With PET-OMat-S (machine-learned potential), we obtain for Mo3Si3C5 (space group No. 8) a lowest ω_opt(Γ) (< 0 if imaginary) of 140.1 1/cm.
With MACE-MPA-0 (machine-learned potential), we obtain for Co2AlCu (space group P-6m2) a lowest ω_opt(Γ) (< 0 if imaginary) of 101.3 1/cm.
Calculations on a two-dimensional (2D) nanosheet of ordered W0.5Mo0.5S2 (uniaxially strained by +3.2% along a shortest lattice vector) with GGA-PBEsol yield a lowest ω_opt(Γ) (< 0 if imaginary) of 143.3 1/cm.
Calculations on BiMgK (space group No. 129) (shear strain of +2.25% between the [100] and [001] directions) with r²SCAN yield a lowest ω_opt(Γ) (< 0 if imaginary) of 57.57 1/cm.
Calculations on ordered Mg0.25Zn0.75S (space group No. 156) ((0001) in-plane biaxial strain of +1.5%) with PET-OMat-S (machine-learned potential) yield a lowest ω_opt(Γ) (< 0 if imaginary) of 54.06 1/cm.
With MACE-MPA-0 (machine-learned potential), we obtain for cubic spinel In2ZnO4 a lowest ω_opt(Γ) (< 0 if imaginary) of 73.99 1/cm.
Calculations on ZnSnTe2 (space group No. 115) with LDA yield a lowest ω_opt(Γ) (< 0 if imaginary) of 26.79 1/cm.
With SevenNet-l3i5 (machine-learned potential), we obtain for NbTaAg2O6 (space group No. 146) a lowest ω_opt(Γ) (< 0 if imaginary) of 51.00 1/cm.
With GFN1-xTB (tight binding), we obtain for ordered Ge0.25Si0.75 (space group No. 115) ((001) in-plane biaxial strain of -1.5%) a lowest ω_opt(Γ) (< 0 if imaginary) of 98.42 1/cm.
With PET-OMat-S (machine-learned potential), we obtain for In4Ga4As3Sb5 (space group Pmm2) a lowest ω_opt(Γ) (< 0 if imaginary) of 28.39 1/cm.
Calculations on VHfSi2 (space group No. 31) with LDA (remark: doubtful: differences from other cells or methods may come from unequal k-meshes, smearings or other settings) yield a lowest ω_opt(Γ) (< 0 if imaginary) of 127.8 1/cm.
Calculations on TiAsCl (space group No. 156) ((0001) plane strained biaxially by +1%, remaining dimensions unchanged) with LDA yield a lowest ω_opt(Γ) (< 0 if imaginary) of 150.2 1/cm.